First-principles data

Q: What does TASK give for oxygen vacancy with incorporated hydrogen near the interface between amorphous Al$_2$O$_3$ and the amorphous InGaZnO$_4$ beneath it (1.4 angstroms inside the Al$_2$O$_3$ (amorphous) from interface 2) (remark: one site in one model; the passivant doesn't stay bonded at the defect; includes a wider rearrangement of the stack; its depth differs with its charge; the same calculation in HSE06 missed its lab check)?
A: The +3/+1 CTL referenced to the VBM of amorphous InGaZnO$_4$ is 1.78 eV.